Formula; Space group; Case; Method; Remark; Result; experimental value
zinc-blende MgO; -; -; PBEsol; -; calculated electronic band gap 3.5 eV; MgO (Fm-3m): band gap = 7.6 eV
Föppl-structure LiO; -; P dopant on an O site (P_O), 1 out of 16; WC; doubtful: it includes the strain energy of another functional's geometry; substitutional energy 3.4 eV; -
Sr2HfSnO6; I4/m; Sb dopant on a Sn site (Sb_Sn), 1 out of 4; PBEsol; doubtful: it includes the strain energy of another functional's geometry; substitutional energy 2.0 eV; -
(0 1 0) SnGeS2 surface; Cm; 5.9 Å thin film; vdW-DF2; -; electron affinity χ 4.1 eV; -
MnS2; P-1; 2D slab, thickness of 2 layers; PBE+D3(BJ); doubtful; cleavage energy E_cl 0.5 J/m2; -
WMoO4; P-6m2; neutral Mo vacancy (V_Mo), 24-atom supercell, referenced to the pure elements; optB86b-vdW; doubtful: it includes the strain energy of another functional's geometry; formation energy E_f 6.3 eV; -
RhPt; R-3m; neutral O interstitial (O_i), 32-atom supercell; PBEsol; -; density of states N(E) averaged over approximately E_F ± 0.4 eV 1.484 states/eV per atom; -
SnSiO4; C2; -; MACE-MPA-0 (machine-learned potential); -; volume per atom 20 Å³ per atom; -
Pt3S2Se4; P-3m1; Bi dopant on a Pt site (Bi_Pt) (next to 6 Se), 1 out of 12; PBE+D3(BJ); -; substitutional energy 1.2 eV; -
MgZn4S4Se; Cm; neutral Zn vacancy (V_Zn) (site 1 of 4), 30-atom supercell; PBEsol; -; "calculated widest gap in the density of states around E_F 1.591 eV; calculated HOMO-LUMO energy gap ΔE_HL 0.000 eV"; -
TiCu; P-6m2; -; PBE; -; "density of states N(E) averaged over approximately E_F ± 0.2 eV 1.194 states/eV per atom; ⟨v_F⟩ 2.741 10⁵ m/s"; -
MnCdV2O7; C2; -; PBE; -; volume per atom 14 Å³ per atom; -